Formula, Symmetry, Functional, Formation energy per atom [eV atom⁻¹]
Ru2ZnSi, Fm-3m, DFT-r2SCAN, -0.37
ordered K₁.₅Na₀.₅CuH₃, P-3m1, DFT-r2SCAN, -0.18
Rb2KPbCl6, P21/c, r2SCAN+rVV10, -1.83
Ag₃CuSe₂, Ibam, DFT-r2SCAN, -0.10
ordered TiI₀.₅Br₀.₅Cl, Pmn2₁, r2SCAN+U+rVV10, -1.54
CuRbTe, C2/m, r2SCAN+rVV10, -0.69
AuFNi, Cmc2₁, DFT-r2SCAN, -0.85
B₂K₂MoO₆, P-1, r2SCAN+U, -2.40
LuVO4, Cmcm, DFT-r2SCAN, -3.17
GaMn₂V, P4/mmm, DFT-r2SCAN, -0.29
Cs2PaI4Cl2, C2/m, r2SCAN+rVV10, -1.81
Sn3Bi2, Immm, r2SCAN+rVV10, 0.14
BiLa₆Mg₅, Cmmm, DFT-r2SCAN, -0.28
Cl₈Fe₂Pu, C2/m, r2SCAN+U+rVV10, -1.49
CoLi₂O₄Sn, P2/m, r2SCAN+U, -1.89
CoO₆Ra₂Re, Fm-3m, r2SCAN+U, -2.33